First-principles data

Crystal; Symmetry; System; Functional; Remark; Result
gallium antimonide (GaSb); No. 216; substitutional In on the Ga sublattice at an anti-phase boundary on (110), charge state 0; HSE06 on r2SCAN geometries (VASP); not checked against measurements; "segregation energy (on the site nearest the fault plane, negative if bound) 0.069 eV; segregation energy (on the lowest site near the fault, negative if bound) -0.004 eV"
*CH3C(CH3)NCH → *CH3C(CH2)NCH + *H on CoSi2(111) (Si-terminated); -; -; optB88-vdW//rev-vdW-DF2; not checked against measurements; reaction energy (each species adsorbed separately) 0.38 eV
amorphous Al2O3 with 7.2 OH per nm²; -; F atom (bonded to Al of the surface) of reacted XeF2 (split into Xe (with no bond to the surface) and 2 × F (on Al)), coverage 0.90 per nm²; PBEsol ΔSCF on r2SCAN+rVV10 geometries; "its lab check passed, but had no case like this; one small patch, and a learned potential made the glass; the surface is metastable, as it has a lower form; other products may be lower"; core-level F 1s binding energy (from the vacuum level of the adsorbate-free surface, calibrated to one measured line) 689.81 eV
CCO* → CO* + C* on W(110); -; -; harmonic transition-state theory on r2SCAN+rVV10//rev-vdW-DF2; the same calculation in rev-vdW-DF2 missed its lab check on barriers; "log10 of the forward rate constant in s⁻¹ (200 °C) 4.3; log10 of the forward rate constant in s⁻¹ (300 °C) 6.0; log10 of the forward rate constant in s⁻¹ (400 °C) 7.1; log10 of the backward rate constant in s⁻¹ (300 °C, per site at unit coverages) 1.6"
amorphous InGaZnO4; -; "In atom (neighbours O at 2.06, 2.09, 2.12 and 2.22 Å; H at 1.82 Å; nearest metal In at 3.20 Å; 1.82 Å from the defect) at an O vacancy holding two H (charge 0; as one H on metal and a hydroxyl; the missing O was bonded to 3 In; nearest metals In at 2.0 Å, In at 2.1 Å, In at 2.3 Å, Zn at 3.0 Å and Zn at 3.2 Å)"; r2SCAN; "not checked against measurements; a learned potential made the glass; it may ionize in a larger cell; includes a lasting rearrangement of the glass; with the core hole its sign may differ"; "initial-state In 1s binding-energy shift (relative to its element's mean in the defect-free film) 0.03 eV; initial-state In 1s binding-energy shift (relative to the same atom without the defect) 0.18 eV"
gas-phase reaction Zn(iPr)2 + NH3 → Zn(iPr)(NH2) + C3H8; -; -; CCSD(T)//PBE0-D3(BJ); not checked against measurements; reaction enthalpy at 298 K -53.7 kJ/mol
bare ruthenium(0001); -; "reaction Ru(cymene)(chd) → C16H21Ru* + H* (by C-H scission; Ru(cymene)(chd) = (1,3-cyclohexadiene)(p-cymene)ruthenium) at a full inhibitor layer of (dimethylamino)trimethylsilane (bound by SiMe3(NMe2) → SiC5H14N* + ½ H2; 1.9 per nm²), 1.57 nm² slab cell, gas phase at 10 Pa"; transition-state theory on rev-vdW-DF2//r2SCAN+rVV10; "not checked against measurements; assumes that the H is carried off; the inhibitors move aside, over an unknown barrier; with estimated vibrations"; "log10 of the net rate per site in s⁻¹, ignoring competing reactions (150 °C) -14.1; log10 of the net rate per site in s⁻¹, ignoring competing reactions (250 °C) -11.9; log10 of the net rate per site in s⁻¹, ignoring competing reactions (350 °C) -10.4"
hexagonal germanium dioxide; -; pair made of the H interstitial and F replacing O, minimum-energy configuration at every charge state; HSE06; "the pair may not be bound; energies and stresses disagree on it; not checked against measurements"; "relaxation volume (charge +2, Fermi level at the valence band top) -4.4 Å³; relaxation volume (charge +2, Fermi level at the conduction band bottom) 13.6 Å³"
B-tantalum pentoxide; -; Rh replacing Ta, best-case growth conditions for incorporation, μ_Rh = -0.72 eV and μ_Ta = -8.07 eV with the elemental standard states as zero; r2SCAN with HSE06 band edges; not checked against measurements; "formation energy with Fermi level at valence band top (charge +3) -0.36 eV; formation energy with Fermi level at valence band top (charge +2) 0.13 eV; formation energy with Fermi level at valence band top (charge +1) 0.83 eV; formation energy with Fermi level at valence band top (charge 0) 2.14 eV; formation energy with Fermi level at valence band top (charge -1) 4.00 eV; formation energy with Fermi level at valence band top (charge -2) 6.16 eV"
perovskite SrTiO3 with 1 Zr for Ti in 4 formula units; -; (001) film clamped to the lattice of SrMoO3, space group P1, pseudocubic axes a ≤ b; LDA; "not checked against measurements; for one orientation of the dopants; the cell is polar, so this may be a frozen ferroelectric's response; omits the quantum motion that keeps real SrTiO3 non-polar; includes local shifts around the defects"; ionic polarization from formal charges 14.5 μC/cm²
a-SiO2 slab with 4.1 surface OH per nm²; -; "reaction O-H* + Ru(EtCp)2 → O-Ru(EtCp)* + EtCpH (Ru(EtCp)2 = bis(ethylcyclopentadienyl)ruthenium) at a full inhibitor layer of butanoic acid (bound by nPrCOOH + OH* → C4H7O2* + H2O; 3.4 per nm²), less one molecule per cell,, 1.45 nm² periodic slab model"; rev-vdW-DF2//r2SCAN+rVV10; "not checked against measurements; one patch of a glass that a learned potential made; the slab has a lower form"; reaction energy (from the separated reactants to the adsorbed products) 0.53 eV
gas-phase dissociative electron attachment e⁻ + BH2(vinyl) → BH(vinyl) + H⁻; -; -; ωB97M-V//ωB97X-D3(BJ); not checked against measurements; thermochemical threshold energy at 0 K 3.60 eV
rutile-structured TiO2 with 1 aluminum substituted for titanium and 1 interstitially incorporated hydrogen per 8 formula units; -; lowest-energy config. found, stress σ = 0, s.g. P1; r2SCAN+rVV10; not checked against measurements; "mean bond length of Al 1.916 Å; shortest bond of Al 1.888 Å; effective coordination number of Al 6; largest displacement of Al from its ideal site 0.02 Å; mean bond length of Ti 1.945 Å; shortest bond of Ti 1.828 Å"
Ti(CH3NCH2) on N/Ti-terminated TiN(100); -; -; rev-vdW-DF2; this method missed its lab check; formation energy (against Ti(s), CH4(g), NH3(g) and H2(g)) 2.55 eV
BN; F-43m; Fe on B's site; r2SCAN with HSE06 band edges; "a charge may not be stable; this method missed its lab check"; lowest stable charge -2 e
(111) twinning boundary in the β polymorph of Ga2O3; -; -; PBEsol; not checked against measurements; work of separation 2.13 J/m²